{"compound": "interstitial Sb in 42% H a-SiC:H", "system": "charge q = 0, average of all cells", "method": "r2SCAN meta-GGA", "remark": "the glass is a bond-switching model", "M_tot (initial state of migration) [μ_B]": 1, "first-neighbor distance of Sb at the starting point of the migration path [Å]": 2.03, "distortion energy of the amorphous matrix in the initial state of migration [eV]": 3.30}
{"compound": "H interstitial near SiO2 on both polar faces of Al0.25Ga0.75N", "system": "a-SiO2, 1.0 Å from interface 1 on metal-polar Al0.25Ga0.75N(0001), 1 O neighbours for q = +1, 1 Ga neighbours for q = -1", "method": "HSE06 hybrid DFT", "remark": "one site in one model", "spin-only total magnetic moment of the supercell, charge state -1 [μ_B]": 0.00, "shortest bond length of the H atom, to Ga, charge state -1 [Å]": 1.539, "IAO atomic charge of H for the defect in charge state -1 [e]": -0.10}
{"compound": "vacancy–substitutional complex V_Te–Co_Mo in a freestanding 2H-MoTe2 sheet", "method": "HSE06 hybrid DFT", "remark": "the spin is unsure; may be a broken-symmetry spin state; such sites, shapes and spins missed their lab check", "total magnetic moment (spin only) in charge state +1 [μ_B]": 2}
{"compound": "an As vacancy near the interface of pseudomorphic In0.5Al0.5As on In0.5Ga0.5As(001)", "system": "2.2 Å into the In0.5Al0.5As from interface 1, at a site bonded to 2 Al + 2 In", "method": "HSE06 hybrid DFT", "remark": "one site in one model", "spin-only total magnetic moment of the supercell, charge state -2 [μ_B]": 1, "d_min(Al-In) across the vacancy, q = -2 [Å]": 2.74, "max. Hirshfeld spin per atom (Al, q = -2) [μ_B]": 0.20}
{"compound": "regular Si-Si bond with added N near the interface of Si4O5N2 on Si(001)", "system": "at a depth of 0.1 Å in amorphous Si4O5N2 from interface 2", "method": "HSE06 hybrid DFT", "remark": "one site in one model", "spin-only total magnetic moment of the supercell, charge state 0 [μ_B]": 1, "shortest bond length of the N atom, to Si, charge state 0 [Å]": 1.709, "IAO atomic charge of N for the defect in charge state 0 [e]": -1.12, "max. Hirshfeld spin per atom (Si, q = 0) [μ_B]": 0.39}
{"compound": "an O vacancy with added H near the interface of amorphous HfO2 on amorphous Al2O3", "system": "0.1 Å into the amorphous Al2O3 from interface 1", "method": "HSE06 hybrid DFT", "remark": "one site in one model; the passivant doesn't stay bonded at the defect; the defect moves or rebonds away from this site", "spin-only total magnetic moment of the supercell, charge state +4 [μ_B]": 1, "shortest bond length of the H atom, to O, charge state +4 [Å]": 0.968, "IAO atomic charge of H for the defect in charge state +4 [e]": 0.40, "max. Hirshfeld spin per atom (O, q = +4) [μ_B]": 0.67}
{"compound": "missing O atom with H added, near the boundary of amorphous ZrO2 on amorphous Al2O3", "system": "at a depth of 5.2 Å in amorphous Al2O3 from interface 1", "method": "HSE06 hybrid DFT", "remark": "one site in one model; the passivant doesn't stay bonded at the defect", "spin-only total magnetic moment of the supercell, charge state +2 [μ_B]": 1, "shortest bond length of the H atom, to O, charge state +2 [Å]": 0.984, "IAO atomic charge of H for the defect in charge state +2 [e]": 0.38, "max. Hirshfeld spin per atom (Al, q = +2) [μ_B]": 0.34}
{"compound": "C dangling bond (backed by three Si, a C adatom on the hollow site) with added H near the interface of SiO2 on the polar faces of 4H-SiC (model 3)", "system": "0.4 Å into the amorphous SiO2 from interface 1, the Si face (0001) of 4H-SiC against SiO2", "method": "HSE06 hybrid DFT", "remark": "one site in one model", "spin-only total magnetic moment of the supercell, charge state -1 [μ_B]": 1, "max. Hirshfeld spin per atom (Si, q = -1) [μ_B]": 0.39}
{"compound": "an N vacancy with added O near the interface of SiO2 on Si3N4", "system": "0.7 Å into the amorphous Si3N4 from interface 1", "method": "HSE06 hybrid DFT", "remark": "one site in one model", "spin-only total magnetic moment of the supercell, charge state +1 [μ_B]": 0.00, "shortest bond length of the O atom, to Si, charge state +1 [Å]": 1.639, "IAO atomic charge of O for the defect in charge state +1 [e]": -0.92}
{"compound": "O_i near the a-HfO2/1L-WSe2 interface", "system": "0.1 Å into the monolayer WSe2 from interface 1, bonded to 1 Hf + 1 Se at charge 0, bonded to 3 Hf at charge -2", "method": "HSE06+D3(BJ)", "remark": "one site in one model; the defect moves or rebonds away from this site; its depth differs with its charge", "spin-only total magnetic moment of the supercell, charge state -2 [μ_B]": 0.00, "shortest bond length of the O atom, to Hf, charge state -2 [Å]": 2.098, "IAO atomic charge of O for the defect in charge state -2 [e]": -0.83}
{"compound": "interstitial O near the amorphous Al2O3/β-Ga2O3(-201) interface", "system": "0.7 Å into the β-Ga2O3 from interface 1, bonded to 1 Al + 1 Ga + 1 O at charge +1, bonded to 3 Al at charge -2", "method": "HSE06 hybrid DFT", "remark": "one site in one model; the defect moves or rebonds away from this site; its depth differs with its charge", "spin-only total magnetic moment of the supercell, charge state -1 [μ_B]": 1, "shortest bond length of the O atom, to Al, charge state -1 [Å]": 1.778, "IAO atomic charge of O for the defect in charge state -1 [e]": -0.84, "max. Hirshfeld spin per atom (O, q = -1) [μ_B]": 0.71}
{"compound": "Y dissolved interstitially in a-Si:H with 10% H", "system": "charge state +3, averaged over the lowest-energy site in each cell", "method": "r2SCAN meta-GGA", "remark": "a learned potential made the glass", "total magnetic moment [μ_B]": 0.0}